Simulation summary

At the DFT-r2SCAN level, ZnLa₇ (No. 225) shows a σ_abs/V for a small spherical nanoparticle in water at λ = 400–700 nm of 12 μm²/μm³ and a σ_abs/V for a small spherical nanoparticle in water at λ = 700–1350 nm of 2.5 μm²/μm³. According to DFT-r2SCAN, AlMn₄V₃ (No. 47) has a shortest V–Mn bond length of 2.56 Å and a shortest Mn–Al bond length of 2.60 Å. At the r2SCAN+rVV10 level, La₅SbS₄ (No. 71) shows a L* value of 51, a colour parameter a* of 1, a CIELAB b* of -6 and a C* of 6. At the DFT-r2SCAN level, Ru₂Ca₂C₃ (No. 14) shows a Ca-3d N(E_F) per eV per Ca atom of 0.27, a Ru-4d N(E_F) per eV per Ru atom of 0.41 and a C-2p N(E_F) per eV per C atom of 0.20. At the DFT-r2SCAN level, GaAuPt (No. 44) shows a resistivity × MFP, worst axis of 19.4 ×10⁻¹⁶ Ω m². According to DFT-r2SCAN, NiP₂ (No. 58) has a C44 of 74.5 GPa, a C55 of 142 GPa and a C66 of 119 GPa. At the DFT-r2SCAN level, GaMnCuS₃ (No. 8) shows a net spin moment of 0.00 μB per atom. According to r2SCAN+rVV10, MoNaRbS₄ (No. 11) has a density of states effective mass for electrons of 1.2 m₀, an effective density of states for electrons at room temperature of 3.4e+19 per cm³, an energy separation to the next conduction band of 0.39 eV, a m_h* of 1.6 m₀, a hole density-of-states effective mass of 3.8 m₀ and a N_v at room temperature of 1.9e+20 per cm³. At the DFT-r2SCAN level, Mg₅Rb₂P₄ (No. 63) shows a principal EFG component V_zz at the Rb site of 3.27 ×10²¹ V/m², an asymmetry parameter η of the Rb EFG tensor of 0.34, a magnitude of e²qQ/h at the Rb site of 10.6 MHz and a highest Rb NQR frequency of 5.38 MHz. According to r2SCAN+U, VCa₂O₄ (No. 55) has a net spin moment of 0.14 μB per atom. According to r2SCAN shifted to the HSE06 gap+SOC, Mg8Sn3Si (Pm-3m) has a refractive index in the long-wavelength limit of 3.89, an optical permittivity ε_opt of 15.1, a n(589 nm) of 5.66, a threshold energy for direct absorption of 1 per micrometer of 1.69 eV, a theoretical optical absorption onset relative to E_g of 1.48 eV and a threshold energy for direct absorption of 10 per micrometer of 2.17 eV. According to DFT-HSE06, EuCs₄Br₆ (No. 167) has a theoretical min. direct gap of 3.18 eV.